First-principles data

With r²SCAN, we obtain for the (0 1 0) facet of CsMgInAs2 (No. 12) (4.4 Å thick) a mean nearest-neighbor separation of 2.737 Å, a slab thickness d between the centres of the outermost atoms of 2.846 Å and a shortest interatomic distance of 2.504 Å.
With HSEsol, we obtain for the (10-10) facet of Ca3Pt2In3 (No. 189) (6.4 Å thick) (remark: doubtful) a DOS within ~0.2 eV of E_F of 0.611 states/eV per atom.
With GGA-PBEsol, we obtain for a Mg_Tl center in TlCl (thallium(I) chloride) (No. 225) (substituted fraction x = 1/16) (remark: doubtful) a total magnetization of the cell of 0.300 μB and a largest atomic spin magnetic moment of 0.010 μB.
With r²SCAN, we obtain for TiNb2Ru3 (No. 123) an E_form of -0.44 eV atom⁻¹.
Calculations on the (1 0 0) facet of Sc2Zn2Al (No. 127) (10.1 Å thick) with SG4 (remark: doubtful) yield a DOS within ~0.2 eV of E_F of 0.875 states/eV per atom.
Calculations on the (11-20) facet of K4BeP2 (No. 166) (5.5 Å thick) with r2SCAN+D3(BJ)-ATM yield a surface formation energy of 0.34 J/m2.
Calculations on spinel ZnCr2Se4 with HSE06 yield a largest atomic spin magnetic moment of 3.111 μB. Experimentally, it has an ordered moment of 3 μB (for Cr, 4.2 K).
Calculations on a V_Sb^{0} center (site 2 of 4) in In6AlSb7 (No. 119) (calculated in a cell of 28 atoms) with r²SCAN yield a mean outward displacement of first-shell atoms from the defect site of -0.238 Å and a greatest distance moved by any host atom of 1.138 Å.
With r²SCAN, we obtain for an As_Ag center in AgNCO (No. 11) (substituted fraction x = 1/8) a computed largest energy gap near the Fermi level of 1.244 eV and a computed HOMO-LUMO energy gap ΔE_HL of 0.742 eV.
Calculations on a N_i^{0} center in Nb3WAl2C2 (No. 156) (32-atom supercell, referenced to the pure elements) with TM (remark: doubtful: it includes the strain energy of another functional's geometry) yield a defect formation energy of -1.26 eV.
Calculations on the (1 0 0) facet of V2MoB4 (No. 71) (6.0 Å thick) with HSE12s yield a DOS within ~0.2 eV of E_F of 0.333 states/eV per atom.
With r²SCAN, we obtain for an As_Ge center (3-fold site) in La2Pt2Ge3 (No. 11) (substituted fraction x = 1/12) a substitution energy of -0.43 eV.